{"formula": "ZrSnO4", "sg": "Cmmm", "case": "at 4 GPa", "xc": "LDA", "remark": "without LO-TO splitting", "highest zone-center phonon frequency [cm-1]": 782}
{"formula": "SrAu2MgGe", "sg": "No. 44", "xc": "PET-MAD-S 1.6 (machine-learned potential)", "shear modulus (Hill average) [GPa]": 22.58, "Young's modulus (Hill average) [GPa]": 60.82, "Poisson's ratio (Hill average)": 0.347, "longitudinal speed of sound in a polycrystal [km/s]": 3.337, "transverse speed of sound in a polycrystal [km/s]": 1.617, "elastic Debye temperature [K]": 192.4}
{"formula": "AgPdAl2", "sg": "No. 225", "xc": "PBEsol", "volume [Å³/atom]": 14.9}
{"formula": "La2CF2", "sg": "No. 164", "xc": "v2-sregTM", "computed smallest direct gap [eV]": 0.821}
{"formula": "CsZnTlF4", "sg": "No. 107", "case": "under uniaxial strain of +2% in the [001] direction", "xc": "SevenNet-0 (machine-learned potential)", "volume [Å³/atom]": 19.6}
{"formula": "ZnSnO3", "sg": "R32", "xc": "PET-OMAD-S (machine-learned potential)", "bulk modulus [GPa]": 165}
{"formula": "HgPb2I4", "sg": "No. 12", "xc": "rev-vdW-DF2", "volume [Å³/atom]": 49.3}
{"formula": "K2IClF2", "sg": "I4mm", "xc": "HSE06", "computed band gap [eV]": 2.70}
{"formula": "Pb6SSe5", "sg": "No. 12", "xc": "SCAN+rVV10", "formation energy [eV/atom]": -0.57}
{"formula": "Ag3AsS4", "sg": "I-42m", "xc": "BEEF-vdW", "mean electron effective mass [m_e]": 0.12}
{"formula": "Ba2AuAlO4", "sg": "No. 123", "xc": "TASK", "computed band gap [eV]": 2.96}
{"formula": "CdHgSe2", "sg": "No. 160", "xc": "HISS", "computed smallest direct gap [eV]": 0.820}